Compound  Functional  Transition-state W–C bond length for the bond being broken [Å]  Absolute value of the transition-state imaginary frequency, frozen slab [1/cm]  net QTAIM charge on the adsorbate in the transition state [e]  ZPE correction to the forward barrier [eV]
*W(C<sub>6</sub>H<sub>6</sub>) → *W + *C<sub>6</sub>H<sub>6</sub> on W(110)  rev-vdW-DF2  3.37  63  -1.14  0.03